We ran a mean-field microkinetic model on optB88-vdW//rev-vdW-DF2 (worse than guessing on published processes) on thermal ALD of Ru on Ru(0001) from Ru(C6H6)(tmm), then HCOOH (doses: 10 Pa for 2 s then 100 Pa for 10 s, with 5 s purges, tmm: trimethylenemethane) (remark: this model missed its lab check; the model has no sink for the precursor's carbon, so any that stays limits growth; self-limited growth, with solid C favoured) and found that its net Ru growth per cycle (300 °C) is 0.20 atoms/nm². We ran a mean-field microkinetic model on rev-vdW-DF2 (worse than guessing on published processes) on thermal ALD of RuSi using RuH2(PF3)4 followed by SiH4 on Ru/Si-terminated CsCl-type RuSi(110) (doses: 10 Pa for 2 s then 100 Pa for 10 s, with 5 s purges) (remark: this model missed its lab check; growth from the precursor alone may be false; unlimited, CVD-like growth from an endless supply of gas, off the film's composition; the precursor alone deposits more if its residues can form a compound; not yet steady) and found that its net Ru growth per cycle (400 °C) is 0.27 atoms/nm² and its net Si growth per cycle (400 °C) is 0.40 atoms/nm².